Computed values

a-SiO2 (4.1 OH/nm²), band of the bend of OH bonded to Si (mixed with the antisymmetric Si-O stretch of OH bonded to Si; the 3rd highest in wavenumber of 3 such; one mode per cell) at the reacting site before the step O-H* + (O)2Hf(C5H5)(NMe2)* → (O)3Hf(C5H5)* + HNMe2 (earlier: HfCp(NMe2)3 binds at O-H and loses NMe2 as HNMe2, then the grafted group loses NMe2 as HNMe2 to another O-H), 1.5 nm² supercell by PBEsol (remark: not checked against measurements; one small patch, and a learned potential made the glass) → IR band intensity per simulation cell (electric field along the surface normal) 23 km/mol